DFT results

Sb at the bcc Mo Σ17 (530)[001] symmetric tilt grain boundary, solute on the Mo site 0.5 Å away from the interface plane, boundary area of 0.87 nm² per solute atom | r²SCAN (remark: this method missed its lab check) | solute segregation energy, referenced to a substitutional site in bulk Mo (negative values favour segregation) -0.49 eV
Ti at the CSL interface of Mo(110) with two graphene layers, Mo-site substitution (most open site), one solute atom every 1.12 nm², 16:22 lattice match of surface cells, rotated 6.2°, graphene under -0.1% and -2.6% strain | r²SCAN+rVV10 (remark: not checked against measurements; an idealized interface, with no sites tried inside the graphene) | solute segregation energy, referenced to a substitutional site in bulk Mo (negative values favour segregation) -0.55 eV
Sn at the coincidence interface of Mo(110) with N-terminated wurtzite AlN(000-1), substituting on the most compressed Mo site, one solute atom per 0.84 nm², matched at 6:5 surface cells, rotated by 19.5°, AlN strained by 1.4% and -0.6% | r²SCAN (remark: not checked against measurements; an idealized interface, with no sites tried inside the AlN) | solute segregation energy, referenced to a substitutional site in bulk Mo (negative values favour segregation) 0.11 eV
iridium at the coincidence-lattice interface between the (001) faces of Mo and TiN, substitutional at the Mo site under greatest compression, 0.79 nm² per solute, 8:9 supercell matching, rotation 45°, in-plane strain in TiN of -0.7% and -0.7% | r²SCAN (remark: not checked against measurements; an idealized interface, with no sites tried inside the TiN) | solute segregation energy, referenced to a substitutional site in bulk Mo (negative values favour segregation) -0.80 eV
Hf at the Mo(110)/α-Al2O3(0001) coincidence interface with Al-terminated α-Al2O3, substitutional at the Mo site under greatest compression, 0.77 nm² per solute, 11:4 supercell matching, rotation 7.1°, in-plane strain in Al2O3 of 2.4% and -3.9% | r²SCAN (remark: not checked against measurements; an idealized interface, with no sites tried inside the Al2O3; the cell's two interfaces act on each other across the thin layer) | solute segregation energy, referenced to a substitutional site in bulk Mo (negative values favour segregation) -0.41 eV